Computed values

According to r²SCAN, decohesion at a (0001) layer of arsenic atoms substituting for ruthenium in ruthenium (space group P6₃/mmc, No. 194) (1 As per 4 primitive in-plane unit cells (planar density 3.95 × 10¹⁴ cm⁻²), electrically neutral cell, fracture plane between layers initially 2.13 Å apart) (remark: r2SCAN probably overstates the clean faces' magnetism) has a decohesion energy without relaxation at a separation of 0.25 Å beyond the equilibrium interplanar spacing of 0.402 J/m2, a decohesion energy without relaxation at a separation of 0.45 Å beyond the equilibrium interplanar spacing of 1.002 J/m2, a decohesion energy without relaxation at a separation of 0.65 Å beyond the equilibrium interplanar spacing of 1.622 J/m2, a decohesion energy without relaxation at a separation of 0.9 Å beyond the equilibrium interplanar spacing of 2.321 J/m2, a decohesion energy without relaxation at a separation of 1.4 Å beyond the equilibrium interplanar spacing of 3.359 J/m2 and a decohesion energy without relaxation at a separation of 2.2 Å beyond the equilibrium interplanar spacing of 4.171 J/m2.